Calculated properties

Calculations on SrLa2Se4 (Cmcm) with r²SCAN+rVV10 yield a mean Bader basin volume (Sr) of 20.5 Å³, a mean Bader basin volume (La) of 22.1 Å³ and a mean Bader basin volume (Se) of 38.4 Å³.
Calculations on CsAu2UI8 (C2/m) with r²SCAN+rVV10 yield a mean Bader basin volume (Cs) of 41.7 Å³, a mean Bader basin volume (Au) of 29.8 Å³, a mean Bader basin volume (U) of 20.3 Å³ and a mean Bader basin volume (I) of 46.6 Å³.
With DFT-r2SCAN, we obtain for Mg4Ir2InSn (P-6m2) a mean Bader basin volume (Mg) of 6.6 Å³, a mean Bader basin volume (Ir) of 38.8 Å³, a mean Bader basin volume (In) of 23.7 Å³ and a mean Bader basin volume (Sn) of 25.9 Å³.
With r²SCAN+rVV10, we obtain for Y6IrCl10 (P-1) a mean Bader basin volume (Y) of 15.6 Å³, a mean Bader basin volume (Ir) of 36.8 Å³ and a mean Bader basin volume (Cl) of 32.9 Å³.
Calculations on Mg2Pd3Zn4 (C2/m) with DFT-r2SCAN yield a mean Bader basin volume (Mg) of 5.4 Å³, a mean Bader basin volume (Pd) of 20.8 Å³ and a mean Bader basin volume (Zn) of 15.0 Å³.
Calculations on La4RhPt (C2/c) with DFT-r2SCAN yield a mean Bader basin volume (La) of 29.7 Å³, a mean Bader basin volume (Rh) of 34.3 Å³ and a mean Bader basin volume (Pt) of 37.2 Å³.
With DFT-r2SCAN, we obtain for Ca2W2N5 (C2/m) a mean Bader basin volume (Ca) of 12.9 Å³, a mean Bader basin volume (W) of 11.9 Å³ and a mean Bader basin volume (N) of 16.3 Å³.
With DFT-r2SCAN, we obtain for La2Pt8Sb (Amm2) a mean Bader basin volume (La) of 20.6 Å³, a mean Bader basin volume (Pt) of 19.8 Å³ and a mean Bader basin volume (Sb) of 19.2 Å³.
Calculations on Y3Mg3IrCu2 (P-62m) with DFT-r2SCAN yield a mean Bader basin volume (Y) of 17.9 Å³, a mean Bader basin volume (Mg) of 7.8 Å³, a mean Bader basin volume (Ir) of 45.9 Å³ and a mean Bader basin volume (Cu) of 34.3 Å³.
Calculations on Sc5Ru4Pt (P4/mmm) with DFT-r2SCAN yield a mean Bader basin volume (Sc) of 10.0 Å³, a mean Bader basin volume (Ru) of 22.7 Å³ and a mean Bader basin volume (Pt) of 24.2 Å³.
With DFT-r2SCAN, we obtain for SrTiPt2Zn (I-4m2) a mean Bader basin volume (Sr) of 17.8 Å³, a mean Bader basin volume (Ti) of 11.6 Å³, a mean Bader basin volume (Pt) of 28.1 Å³ and a mean Bader basin volume (Zn) of 14.8 Å³.
With DFT-r2SCAN, we obtain for SmCo12B6 (R-3m) a mean Bader basin volume (Sm) of 16.8 Å³, a mean Bader basin volume (Co) of 10.3 Å³ and a mean Bader basin volume (B) of 7.8 Å³.